| formula | symmetry | system | theory | result |
|---|---|---|---|---|
| HgN3 (mercurous azide) | P2_1/c | pressure: 1 GPa | r2SCAN+D3(BJ) | mean atomic volume 15.5 Å³ per atom |
| InGa4As3P2 | R3m | - | PET-OMat-S (machine-learned potential) | lowest optical-branch frequency at the BZ center (negative for an imaginary mode) 37.59 cm⁻¹ |
| Ca2BiPO6 | Cmc21 | - | MACE-MPA-0 (machine-learned potential) | mean atomic volume 14.7 Å³ per atom |
| Sc2SSe2 | C2/m | - | GGA-PBEsol | mean atomic volume 22.2 Å³ per atom |